First-principles data

compound & space group & system & functional & remark & result \\
\hline
second intermediate in the aqueous cleavage of the Si-N bond of Si(NHSiH3)F2-NHSiH3 (a cluster model of silicon nitride) by OH⁻ with N(CH3)4⁺ & - & 3 further explicit waters, etchant at 1 mol/L, its parts already together, associative path; at this point: adduct & ωB97M-V/SMD//B3LYP-D4 & - & Si-N Wiberg bond order (bond to the leaving group) 0.40; intrinsic atomic orbital charge on the central Si 1.88 e; intrinsic atomic orbital charge on the leaving N -0.95 e; Si-O Wiberg bond order (new bond) 0.79 \\
4H-silicon carbide & - & Cl(C)-P(Si) complex, 4H polytype, charge +2, Cs symmetry, local vibrational mode: the 3rd highest of 3, mostly of atoms other than the defect's P, in a phonon gap & HSE06 at r²SCAN's lattice & its lab check passed, but had no case like this & harmonic wavenumber 677 cm-1 \\
substitutional Si_Hf defect at the (010) 180° domain wall of Pca2_1 Hf0.5Zr0.5O2 & - & tetragonal pattern retained, polar layers in registry, alternating cation planes along c, -1% biaxial strain perpendicular to the polar axis, charge state 0, defect at fractional (0, 0, 0) of the non-polar parent, 53 Å² of wall area per defect, wall motion with oxygen remaining inside its cation tetrahedron & LDA on r²SCAN+rVV10 geometries & not checked against measurements; the wall slides freely from some places; an upper bound & highest overall climb for the wall to pass the defect (easier direction) 0.932 eV; highest overall climb for the wall to pass the defect (harder direction) 0.933 eV \\
amorphous In-Zn mixed oxide with a molar In-to-Zn ratio of 1:2 & - & Zn atom (bonded to 4 O; 3.97 Å from the defect) at an O vacancy (charge 0; the missing O was bonded to 2 In and 2 Zn; nearest metals Zn at 1.5 Å, Zn at 1.6 Å, In at 2.3 Å, In at 2.6 Å and Zn at 2.9 Å) & DFT (r2SCAN) & such values missed their lab check; a learned potential made the glass & quadrupole coupling C_Q of ⁶⁷Zn 23.3 MHz; field-gradient asymmetry η 0.35 \\
gas-phase protolysis PtH(MeCp)(CH3)2 + H2 → PtH2(MeCp)(CH3) + CH4 & - & - & r²SCAN-D4//ωB97X-D3(BJ) & the same calculation in ωB97M-V missed its lab check on transition metals' reaction enthalpies & reaction enthalpy at 298 K -76.2 kJ/mol \\
clean Cu(111) surface & - & C atom (bonded to 3 H and Al; one of 2 alike) of intact adsorbed AlMe2(OiPr), surface coverage 0.67 nm⁻² & r²SCAN ΔSCF on r²SCAN+rVV10 geometries & not checked against measurements & core-level C 1s binding-energy shift (relative to C bonded to 3 H and Al in gaseous AlMe2(OiPr), after adding the adsorbate-free surface's work function) -1.90 eV; initial-state part of the C 1s shift (relative to C bonded to 3 H and Al in gaseous AlMe2(OiPr), after adding the adsorbate-free surface's work function) 0.35 eV; final-state (screening) part of the C 1s shift (relative to C bonded to 3 H and Al in gaseous AlMe2(OiPr), after adding the adsorbate-free surface's work function) -2.25 eV \\
gas-phase dissociation As(NHMe)3 → As(NHMe)2 + NHMe & - & - & ωB97M-V//ωB97X-D3(BJ) & not checked against measurements & bond dissociation energy at 0 K 2.75 eV \\
Al0.75Sc0.25N (wurtzite), Mg content 4.17% and Si content 4.17% of cation sites & - & stress-free, single Al32Sc12Si2Mg2N48 special quasirandom structure, collective polarization reversal through the hexagonal-BN-like intermediate & HSE06 on r²SCAN+rVV10 geometries & - & calculated band gap (at the transition state) 3.21 eV \\
bare r-TiO2(110) (rutile phase) & - & N atom (in C2H6N; bonded to 2 C, and to Ti of the surface) of reacted Hf(NMe2)4 (split into C6H18HfN3 (on O and Ti) and C2H6N (on Ti)), surface coverage 0.87 nm⁻² & PBEsol ΔSCF on r²SCAN+rVV10 geometries & not checked against measurements; other products may be lower & core-level N 1s binding-energy shift (relative to N bonded to 2 C and Hf in gaseous Hf(NMe2)4) 0.68 eV \\
the gas-phase dissociation NbF5(NMe3)⁺ (in loosely held pieces) → NbF5⁺ + NMe3 & - & - & ωB97M-V//ωB97X-D3(BJ) & not checked against measurements & dissociation energy at 0 K 5.80 eV \\
gaseous SbO & - & name: antimony monoxide & binary-encounter-Bethe (BEB) theory on G0W0 levels//ωB97X-D3(BJ) & this method missed its lab check & peak total electron-impact ionization cross section 6.39 Å² \\
gaseous SiCpF2 & - & name: (cyclopentadienyl)difluorosilicon & binary-encounter-Bethe (BEB) theory on G0W0 levels//ωB97X-D3(BJ) & not checked against measurements & total electron-impact ionization cross section at 10 eV 0.239 Å²; total electron-impact ionization cross section at 12 eV 0.893 Å²; total electron-impact ionization cross section at 15 eV 2.24 Å²; total electron-impact ionization cross section at 20 eV 5.41 Å²; total electron-impact ionization cross section at 30 eV 10.6 Å²; total electron-impact ionization cross section at 50 eV 15.2 Å² \\
the aqueous cleavage of the Si-O bond of Si(C(CH3)3)(OH)2-OSiH3 (a cluster model of a low-k film or a silane's monolayer) by HF & - & 3 further explicit waters, etchant at 1 mol/L, associative path & r²SCAN-D4/SMD//B3LYP-D4 & this method missed its lab check & Gibbs energy barrier at 25 °C (largest rise from the reactants or any minimum reached first) 71.2 kJ/mol; log10 of the Eyring rate per bond in s⁻¹ (25 °C, 1 mol/L of etchant) 0.3 \\
rhombohedral perovskite LAO & - & iron hopping between interstitial positions, path: the lowest for long-range travel along one line, charge +3 & DFT (PBEsol) & rough, as the host's stress is far from linear; a rival form or path lies close; not checked against measurements & migration volume (positive if pressure raises the barrier) 4.5 Å³ \\
wurtzite CdSe (P63mc) with Al on 6.25% of the Cd sites (1.1×10²¹ cm⁻³) & - & periodic array of neutral dopants, at the undoped r2SCAN+rVV10 lattice, no spin-orbit coupling & TASK on r²SCAN geometries & not checked against measurements & band velocity relative to the undoped band's (corrected for the array's band folding, at the Fermi surface) 1; spectral weight kept by the unfolded band (at the Fermi surface) 94 %; share of the band on Al (at the Fermi surface) 2.9 %; share of the band on the replaced atom before doping (at the Fermi surface) 3.3 % \\
trimolybdenum silicide & Pm-3n & calcium diffusion via vacancies, replacing molybdenum, with a molybdenum-site vacancy as its partner & optB86b-vdW on r²SCAN geometries & the same calculation in r2SCAN missed its lab check & activation energy of diffusion at a fixed vacancy concentration 2.51 eV \\
pyridine adsorbed on GaN(0001), with three F for every four top Ga atoms & - & 0.95 intact molecules per nm² & r²SCAN+rVV10 & the slab has an unscreened polarization field; a bond of the surface opens & deformation energy of the surface 1.11 eV; deformation energy of the adsorbate 0.06 eV; interaction energy of the deformed adsorbate and surface -3.31 eV; nonlocal dispersion term of the adsorption energy -0.36 eV \\
gaseous V(vinyl)3 & - & name: trivinylvanadium & ωB97M-V//ωB97X-D3(BJ) & not checked against measurements & adiabatic ionization energy (the cation is rearranged) 6.62 eV \\
amorphous In-Ga-Zn oxide (In:Ga:Zn = 1:1:4) & - & O atom (bonded to 4 Zn; 2.91 Å from the defect) at interstitial H (charge -1; as H on metal; nearest metals Zn at 1.8 Å, Ga at 1.8 Å, Zn at 2.2 Å, Zn at 2.5 Å and Zn at 2.7 Å) & HSE06 on r²SCAN geometries & such values missed their lab check; a learned potential made the glass; usually not the lowest form at this charge & quadrupole coupling C_Q of ¹⁷O 1.81 MHz \\
β-Si3N4(0001) with 6.0 NH2 and 6.0 NH per nm² & - & Zr atom (in C9H24N3Zr; bonded to 3 N, and to 2 N of the surface) of the adsorbed product of the step N-H* + Zr(NEtMe)4 → N-Zr(NEtMe)3* + HNEtMe, coverage 0.67 per nm² & r²SCAN on r²SCAN+rVV10 geometries & the product may have lower forms & Bader charge of Zr (ground state) 2.40 e; Bader charge of Zr (with the core hole, counting its charge) 2.31 e; adsorbate's gain of Bader electrons with the core hole (which overstates the charge transfer) 0.34 \\
β-PbF2(111) & - & reaction Pb* + 2 F* + SiH4(g) → Pb vacancy + PbHF(g) + SiH3F(g) at a top Pb atom (originally bonded to 7 F), 1.35 nm² cell & r²SCAN+rVV10 & this method missed its lab check on which materials etch; may include a rearrangement of the surface; the vacancy's form may be peculiar to r2SCAN+rVV10 & overall reaction energy per atom removed 2.94 eV \\
corundum (aluminum oxide) & - & Cl(O)-Ga(Al) complex, charge +2, spin 1/2, about C1 symmetry, nucleus: O with 3 Al at 1.87 to 2.04 Å and 1 Ga at 2.11 Å, 2.64 Å from the atom with the most spin & r²SCAN on HSE06 geometries & the sign means little, as η is near 1 & quadrupole coupling eQVzz/h of ¹⁷O 1.88 MHz \\
aqueous oxidation of the Si-H bond of SiH2(CH3)-H (a cluster model of hydrogen-rich SiC or SiCO) by H2O2 & - & 3 addl. explicit H2O, 1 M etchant, alt. path (not lowest found), stepwise oxidation & ωB97M-V/SMD//B3LYP-D4 & this method missed its lab check & Gibbs energy barrier at 25 °C (largest rise from the reactants or any minimum reached first) 145.8 kJ/mol \\
free-standing (-111) slab of monoclinic (P21/c) ZrO2 with 6 cation layers & - & 2 H2O adsorbed per face, 2 La for Zr and 1 O vacancy per 44 Å² cell, dopants in the second cation layer & PBEsol on r²SCAN+rVV10 geometries & not checked against measurements; sensitive to the arrangement of H & change on doping in the vacuum-level step (face near the dopants minus far face) -0.42 eV \\
perovskite SrTiO3:Ba (4 Ba_Sr per 8 f.u.) & - & one quasi-random cell, (110) film clamped to the lattice of SrRuO3, space group Cc & DFT (PBEsol) & not checked against measurements; functionals give different space groups; for one orientation of the dopants & lowest zone-center optical phonon (40-atom cell, no LO-TO splitting) 66 cm-1; highest zone-center optical phonon (40-atom cell, no LO-TO splitting) 810 cm-1 \\
clean (-111)-oriented monoclinic ZrO2 surface & - & Si atom (bonded to 4 H, and to O of the surface) of intact adsorbed SiH4, surface coverage 0.75 nm⁻² & r²SCAN ΔSCF on r²SCAN+rVV10 geometries & its lab check passed, but had no case like this; at best metastable, as a reacted form is lower & core-level Si 2p3/2 binding energy (from the vacuum level of the adsorbate-free surface, calibrated to one measured line) 105.56 eV \\
rutile tin dioxide & P42/mnm & vanadium atom occupying a tin lattice site, net magnetization 1 μB (q = 0), 2 μB (q = -1) & hybrid DFT (HSE06) & - & mass-weighted displacement ΔQ between the charge states (0/-1) 1.04 amu^½ Å; largest displacement of an atom between the charge states (0/-1) 0.08 Å \\
AlH(CH3) adsorbed on an Al/Sc-terminated Al3Sc(111) slab already carrying 2.5 Me-amd per nm² & - & 2.03 nm² cell, Me-amd: N,N'-dimethylacetamidinate & rev-vdW-DF2 & this method missed its lab check on clean surfaces & formation energy (against Al(s) and CH4(g)) -0.18 eV \\
HZO & Pc & Al(Hf)-N(O) complex, polar orthorhombic phase, Hf and Zr in alternate (001) planes, charge -1, spin 1/2, on the O site with 2 Hf and 1 Zr at a mean 2.11 Å, about C1 symmetry, nucleus: O with 1 Al at 1.99 Å, 1 Hf at 2.01 Å and 1 Zr at 2.14 Å, 2.64 Å from the atom with the most spin & DD-PBE0 on HSE06 geometries & this charge is never the stable one & isotropic ¹⁷O hyperfine coupling a -7.83 MHz; axial ¹⁷O hyperfine coupling b (A∥ = a + 2b) -4.41 MHz; net spin on the atom (in its Voronoi cell) 0.025 electrons \\
gas-phase Cu(Me-amd) + O -> Cu(CH3NC(CH3)NCH2) + OH & - & Me-amd: N,N'-dimethylacetamidinate & transition-state theory with Eckart tunneling on PBE0-D3(BJ)//ωB97X-D3(BJ) & not checked against measurements; in ωB97M-V at 300 °C it's limited by collisions, so only an upper bound; overstated, as the saddle lies below the reactants; the pair may be trapped as a complex & log10 of the rate constant in cm³ molecule⁻¹ s⁻¹ (100 °C, high-pressure limit) -9.2; log10 of the rate constant in cm³ molecule⁻¹ s⁻¹ (200 °C, high-pressure limit) -9.2; log10 of the rate constant in cm³ molecule⁻¹ s⁻¹ (300 °C, high-pressure limit) -9.1; log10 of the rate constant in cm³ molecule⁻¹ s⁻¹ (400 °C, high-pressure limit) -9.1 \\
GeSe (amorphous) & - & reaction Ge-Se + HF → Ge-F + H-Se of one molecule with one Ge-Se bond, a 2.4 Å bond chosen as representative, in a 96° Ge–Se–Ge bridge, with 2 Se and 2 Ge on the attacked Ge and 2 Ge on the leaving Se & PBE0-D3(BJ) on r²SCAN+rVV10 geometries & not checked against measurements; a learned potential made the glass & energy of the molecule beside the bond before it reacts (relative to the free gas and the empty glass) -0.30 eV \\
aqueous cleavage of the Al-O bond of Al(OH)2(H2O)-OSi(OH)3 (a cluster model of a silicate of Al) by two HF & - & pathway with the new ligand coordinating to the metal first, 3 additional explicit waters, preformed etchant complex at 1 mol/L & r²SCAN-D4/SMD//B3LYP-D4 & this method missed its lab check; the metal has fewer neighbors than in many solids, so may react far more easily than its film; the metal may hold too few waters; ωB97M-V's barriers on metals are below measured ones; forms with a further bridge, which can be much lower, were left out & log10 of the Eyring rate per bond in s⁻¹ (25 °C, 1 mol/L of preassociated etchant) 5.7 \\